Simulation summary

Formula; Symmetry; Functional; Average volume per atom [Å^3/atom]
Sc5SeS5; P-1; r²SCAN; 19.6